First-principles data

Crystal & System & Theory & Remark & log10 of the uptake rate on Ru(0001) over that on hydroxylated Si$_{3}$N$_{4}$ at 150 °C & log10 of the uptake rate on Ru(0001) over that on hydroxylated Si$_{3}$N$_{4}$ at 250 °C & log10 of the uptake rate on Ru(0001) over that on hydroxylated Si$_{3}$N$_{4}$ at 350 °C \\
\hline
bare Ru(0001) versus β-Si3N4(0001) with 6.0 OH and 6.0 NH per nm² & initial uptake of bis(ethylcyclopentadienyl)ruthenium after the inhibitor (dimethylamino)trimethylsilane (100 Pa; a layer with a one-molecule gap in each cell wherever it stays), precursor at 10 Pa & transition-state theory on rev-vdW-DF2//r2SCAN+rVV10 (no better than guessing on published processes) & this method missed its lab check on sticking probabilities; first steps on ideal surfaces, not a film's selectivity; the slab has a lower form; this approach missed its lab check on selectivity; uptake on Ru(0001) may be too high; uptake on hydroxylated Si3N4 is rough & 19.1 & 15.2 & 12.6 \\